[r2SCAN on a learned potential's geometries] additional Cl atom in a-TiSi, average over simulation cells (remark: one hop may have a higher saddle; an unconverged hop may be higher; a learned potential made the glass): ⟨l⟩ along the easiest endless path = 1.1 Å